First-principles data

Q: What does r2SCAN+rVV10 give for a single selenium atom on a suspended graphene membrane with one six-membered ring removed and the 6 pore-rim atoms replaced by oxygen (remark: the atom probably desorbs more easily than it passes; assumes that the spin changes freely)?
A: The zero-point correction to the barrier to pass through the sheet from where it lands is -0.01 eV.